DFT results

* NiSbS3 (C2/m): HSE06 hybrid DFT calculated least direct gap 0.93 eV
* MgZr3N4 (I4/mmm), (100) surface: r2SCAN meta-GGA surface energy 1.5 J/m²